{"formula": "InAuS₂", "sg": "P3m1, trigonal", "xc": "PBE", "remark": "doubtful", "average Fermi velocity [10⁵ m/s]": 3.977}
{"formula": "GaBNSb", "sg": "Pmm2, orthorhombic", "xc": "RPBE", "remark": "doubtful", "average Fermi velocity [10⁵ m/s]": 7.979}